Computed values

aqueous cleavage of the Si-H bond of Si-H at a corner of a ten-atom cage cut from silicon and capped with H, as on a (111) face (a cluster model of silicon) by HF with H3O⁺, with 3 extra waters treated explicitly, 1 mol L⁻¹ preassembled etchant, direct pathway involving no adduct by B3LYP-D4/C-PCM (remark: this method missed its lab check) => ΔG(lower → upper point) at T = 25 °C using the barrier-determining pair from ωB97M-V 160.8 kJ mol⁻¹
rupture of the Si–N linkage of SiF3–NHSi(OH)3 (a molecular model of silicon nitride) on reaction with the F⁻ ion in water, microsolvated by 3 extra waters, 1 mol/L etchant, associative route by B3LYP-D4/C-PCM (remark: this method missed its lab check; ωB97M-V's Si-N barriers are far below those from measured etch rates) => ΔG(lower → upper point) at T = 25 °C using the barrier-determining pair from ωB97M-V 54.0 kJ mol⁻¹
aqueous cleavage of the Si-O bond of Si(OH)2-O in the ring Si(OH)2O(SiH2O)4 (a cluster model of SiO2) by two HF, with 3 extra water molecules treated explicitly, 1 mol L⁻¹ preassembled etchant, via an associative pathway by B3LYP-D4/C-PCM (remark: this method missed its lab check) => ΔG(lower → upper point) at T = 25 °C using the barrier-determining pair from ωB97M-V 58.3 kJ mol⁻¹
the aqueous cleavage of the Si-N bond of SiH3-NHSiH3 (a cluster model of hydrogen-rich nitride or polysilazane) by H3PO4, 3 further explicit waters, etchant at 1 mol/L, associative path by B3LYP-D4/C-PCM (remark: this method missed its lab check; rough, as its top isn't a saddle; ωB97M-V's Si-N barriers are far below those from measured etch rates) => ΔG(lower → upper point) at T = 25 °C using the barrier-determining pair from ωB97M-V 58.9 kJ mol⁻¹
the aqueous oxidation of the Si-Sb bond of SiH2(OH)-SbH2 (a cluster model of antimony-doped silicon) by H2O2 with HF, 3 further explicit waters, etchant at 1 mol/L, its parts already together, one-step oxidation by B3LYP-D4/C-PCM (remark: this method missed its lab check) => ΔG(lower → upper point) at T = 25 °C using the barrier-determining pair from ωB97M-V 84.4 kJ mol⁻¹
combined attack of HF and H3O⁺ in water that cleaves the Sn–N bond of the oxidized tin nitride surface model SnF3-NHSn(OH)3, microsolvated by 3 additional H2O, c(preassociated etchant) = 1 mol/L, entering ligand first adds to the metal center by B3LYP-D4/C-PCM (remark: this method missed its lab check; the metal has fewer neighbors than in many solids, so may react far more easily than its film; the metal may hold too few waters; ωB97M-V's barriers on metals are below measured ones; forms with a further bridge, which can be much lower, were left out) => ΔG(lower → upper point) at T = 25 °C using the barrier-determining pair from ωB97M-V 102.4 kJ mol⁻¹
aq. HO2⁻ oxidation of SiH2(GeH3)-GeH3 (Si-Ge bond, cluster model for SiGe), reactants plus 2 explicit H2O, etchant conc. 1 M, multistep oxidative route by B3LYP-D4/C-PCM (remark: this method missed its lab check; ωB97M-V's barriers for Ge and SiGe are far above those from measured etch rates) => ΔG(lower → upper point) at T = 25 °C using the barrier-determining pair from ωB97M-V 59.6 kJ mol⁻¹
H3PO4 attack on a HfF3-OHf(OH)3 cluster representing HfO2 with Hf–O bond rupture in aqueous medium, 3 extra explicit H2O, [etchant] = 1 M, incoming ligand coordinates to the metal first by B3LYP-D4/C-PCM (remark: this method missed its lab check; the metal has fewer neighbors than in many solids, so may react far more easily than its film; the metal may hold too few waters; ωB97M-V's barriers on metals are below measured ones; forms with a further bridge, which can be much lower, were left out) => ΔG(lower → upper point) at T = 25 °C using the barrier-determining pair from ωB97M-V 44.4 kJ mol⁻¹
reaction of the HF2⁻ anion with SiF3–N(CH3)2 (model compound for SiCN) that cleaves the Si–N linkage in water, microsolvated by 3 extra waters, 1 mol/L etchant, associative route by B3LYP-D4/C-PCM (remark: this method missed its lab check; ωB97M-V's Si-N barriers are far below those from measured etch rates) => ΔG(lower → upper point) at T = 25 °C using the barrier-determining pair from ωB97M-V 65.6 kJ mol⁻¹
NH4⁺-assisted cleavage by F⁻ of the Ge–Si bond in a GeH2(OH)-SiH3 cluster representing SiGe in water, with 3 extra water molecules treated explicitly, 1 mol L⁻¹ preassembled etchant, via an associative pathway by B3LYP-D4/C-PCM (remark: this method missed its lab check; ωB97M-V's barriers for Ge and SiGe are far above those from measured etch rates) => ΔG(lower → upper point) at T = 25 °C using the barrier-determining pair from ωB97M-V 142.3 kJ mol⁻¹
the aqueous cleavage of the Sn-O bond of Sn(OH)3-OSn(OH)3 (a cluster model of SnO2) by H3PO4, 1 further explicit water, etchant at 1 mol/L, a path on which the metal first binds the new group by B3LYP-D4/C-PCM (remark: this method missed its lab check; rough, as its top isn't a saddle; the metal has fewer neighbors than in many solids, so may react far more easily than its film; the metal may hold too few waters; ωB97M-V's barriers on metals are below measured ones; forms with a further bridge, which can be much lower, were left out) => ΔG(lower → upper point) at T = 25 °C using the barrier-determining pair from ωB97M-V 26.1 kJ mol⁻¹
SiGe cluster model Si(GeH3)(SiH3)2-H undergoing Si-H oxidation by H2O2 in water, reactants plus 3 explicit H2O, etchant conc. 1 M, multistep oxidative route by B3LYP-D4/C-PCM (remark: this method missed its lab check) => ΔG(lower → upper point) at T = 25 °C using the barrier-determining pair from ωB97M-V 136.5 kJ mol⁻¹
F⁻ attack on a Si(OSiH3)2F-OSiH3 cluster representing SiO2 with Si–O bond rupture in aqueous medium, microsolvated by 3 extra waters, 1 mol/L etchant, associative route by B3LYP-D4/C-PCM (remark: this method missed its lab check; rough, as its top isn't a saddle) => ΔG(lower → upper point) at T = 25 °C using the barrier-determining pair from ωB97M-V 90.5 kJ mol⁻¹
Si–Si bond scission by aqueous HF2⁻ in Si(OH)3-Si(GeH3)3 (SiGe cluster model), microsolvated by 3 extra waters, 1 mol/L etchant, associative route by B3LYP-D4/C-PCM (remark: this method missed its lab check) => ΔG(lower → upper point) at T = 25 °C using the barrier-determining pair from ωB97M-V 56.0 kJ mol⁻¹
aqueous-phase reaction in which the ClO⁻ anion oxidizes the Si-H bond of a Si(SiH3)2F-H cluster used to model silicon, reactants plus 3 explicit H2O, etchant conc. 1 M, multistep oxidative route by B3LYP-D4/C-PCM (remark: this method missed its lab check; only the oxidant's O transfer was searched, and its Cl transfer may be much faster) => ΔG(lower → upper point) at T = 25 °C using the barrier-determining pair from ωB97M-V 34.0 kJ mol⁻¹
oxalic-acid-induced cleavage of the Zn-O bond in the Zn(OH)(H2O)2-OZn(OH)(H2O)2 cluster model of an In, Ga, Zn or Sn oxide (e.g. IGZO or ITO), in aqueous solution, 3 extra explicit H2O, [etchant] = 1 M, incoming ligand coordinates to the metal first by B3LYP-D4/C-PCM (remark: this method missed its lab check; the metal has fewer neighbors than in many solids, so may react far more easily than its film; the metal may hold too few waters; ωB97M-V's barriers on metals are below measured ones; forms with a further bridge, which can be much lower, were left out) => ΔG(lower → upper point) at T = 25 °C using the barrier-determining pair from ωB97M-V 26.4 kJ mol⁻¹
aqueous-phase reaction in which the HO2⁻ anion oxidizes the Si-H bond of a SiH(SiH3)2-H cluster used to model silicon, reactants plus 4 explicit H2O, etchant conc. 1 M, multistep oxidative route by B3LYP-D4/C-PCM (remark: this method missed its lab check) => ΔG(lower → upper point) at T = 25 °C using the barrier-determining pair from ωB97M-V 84.3 kJ mol⁻¹
wet-etch reaction in which aqueous F⁻ breaks the Si-Si bond of silicon modeled as a SiF3-SiH2SiH3 cluster, microsolvated by 3 extra waters, 1 mol/L etchant, associative route by B3LYP-D4/C-PCM (remark: this method missed its lab check) => ΔG(lower → upper point) at T = 25 °C using the barrier-determining pair from ωB97M-V 88.1 kJ mol⁻¹
reaction in water in which ClO⁻ oxidizes the Si-H bond of SiH2(GeH3)-H (a molecular model of SiGe), reactants plus 3 explicit H2O, etchant conc. 1 M, multistep oxidative route by B3LYP-D4/C-PCM (remark: this method missed its lab check; only the oxidant's O transfer was searched, and its Cl transfer may be much faster) => ΔG(lower → upper point) at T = 25 °C using the barrier-determining pair from ωB97M-V 71.5 kJ mol⁻¹
Ge–N bond scission by HF(aq) in the GeF3-NHGe(OH)3 cluster model of an oxidized Ge nitride surface, microsolvated by 3 extra waters, 1 mol/L etchant, associative route by B3LYP-D4/C-PCM (remark: this method missed its lab check) => ΔG(lower → upper point) at T = 25 °C using the barrier-determining pair from ωB97M-V 54.3 kJ mol⁻¹
silicon nitride wet-etch step in which H2O cleaves the Si-N bond of the model cluster Si(NH2)2(OH)-NHSiH3 in aqueous solution, no explicit water beyond the model, etchant concentration 1 mol·L⁻¹, associative mechanism by B3LYP-D4/C-PCM (remark: this method missed its lab check; probably overstates the barrier, as another protonated group would leave first; ωB97M-V's Si-N barriers are far below those from measured etch rates) => ΔG(lower → upper point) at T = 25 °C using the barrier-determining pair from ωB97M-V 94.2 kJ mol⁻¹
the aqueous cleavage of the Sn-O bond of Sn(OH)2F-OSn(OH)3 (a cluster model of SnO2) by H3PO4, 3 further explicit waters, etchant at 1 mol/L, a path on which the metal first binds the new group by B3LYP-D4/C-PCM (remark: this method missed its lab check; rough, as its top isn't a saddle; the metal has fewer neighbors than in many solids, so may react far more easily than its film; the metal may hold too few waters; ωB97M-V's barriers on metals are below measured ones; forms with a further bridge, which can be much lower, were left out) => ΔG(lower → upper point) at T = 25 °C using the barrier-determining pair from ωB97M-V 53.7 kJ mol⁻¹
Si-O bond breaking by acid hydrolysis (H3O⁺, aqueous) in the Si(CH3)(OH)2-OSiH3 cluster model of a low-dielectric-constant organosilicate, microsolvated by 4 extra waters, 1 mol/L etchant, associative route by B3LYP-D4/C-PCM (remark: this method missed its lab check; probably too high, as the hydronium must stay beside the bond) => ΔG(lower → upper point) at T = 25 °C using the barrier-determining pair from ωB97M-V 93.5 kJ mol⁻¹
the aqueous cleavage of the Zn-Se bond of Zn(OH)(H2O)2-SeH (a cluster model of ZnSe) by HBr, 3 further explicit waters, etchant at 1 mol/L, its parts already together, a path on which the metal first binds the new group by B3LYP-D4/C-PCM (remark: this method missed its lab check; the metal has fewer neighbors than in many solids, so may react far more easily than its film; the metal may hold too few waters; ωB97M-V's barriers on metals are below measured ones) => ΔG(lower → upper point) at T = 25 °C using the barrier-determining pair from ωB97M-V 62.6 kJ mol⁻¹
Si–Si bond cleavage in the silicon cluster model SiH3-SiH3 by HF2⁻ in aqueous solution, no explicit water beyond the model, etchant concentration 1 mol·L⁻¹, associative mechanism by B3LYP-D4/C-PCM (remark: this method missed its lab check; B3LYP-D4 and ωB97M-V disagree, so the saddle may be misplaced; with so few waters the barrier may be far off) => ΔG(lower → upper point) at T = 25 °C using the barrier-determining pair from ωB97M-V 101.9 kJ mol⁻¹
aqueous cleavage of the Sn-O bond of Sn(CH3)(OH)2-OSn(OH)2CH3 (a cluster model of a tin-oxo resist) by HF with H3O⁺, microsolvated by 3 additional H2O, c(preassociated etchant) = 1 mol/L, entering ligand first adds to the metal center by B3LYP-D4/C-PCM (remark: this method missed its lab check; the metal has fewer neighbors than in many solids, so may react far more easily than its film; the metal may hold too few waters; ωB97M-V's barriers on metals are below measured ones; forms with a further bridge, which can be much lower, were left out) => ΔG(lower → upper point) at T = 25 °C using the barrier-determining pair from ωB97M-V 44.0 kJ mol⁻¹
reaction of the OH⁻ anion with Si(GeH3)(OH)F–GeH3 (model compound for SiGe) that cleaves the Si–Ge linkage in water, microsolvated by 3 extra waters, 1 mol/L etchant, associative route by B3LYP-D4/C-PCM (remark: this method missed its lab check; ωB97M-V's barriers for Ge and SiGe are far above those from measured etch rates) => ΔG(lower → upper point) at T = 25 °C using the barrier-determining pair from ωB97M-V 47.4 kJ mol⁻¹
the aqueous oxidation of the Si-Si bond of Si(OH)3-Si(SiH3)(GeH3)2 (a cluster model of SiGe) by HO2⁻, 3 further explicit waters, etchant at 1 mol/L, multistep oxidation by B3LYP-D4/C-PCM (remark: this method missed its lab check) => ΔG(lower → upper point) at T = 25 °C using the barrier-determining pair from ωB97M-V 40.3 kJ mol⁻¹
the aqueous oxidation of the Si-Si bond of Si(OH)3-SiH2SiH3 (a cluster model of silicon) by peracetic acid, 3 further explicit waters, etchant at 1 mol/L, multistep oxidation by B3LYP-D4/C-PCM (remark: this method missed its lab check) => ΔG(lower → upper point) at T = 25 °C using the barrier-determining pair from ωB97M-V 56.9 kJ mol⁻¹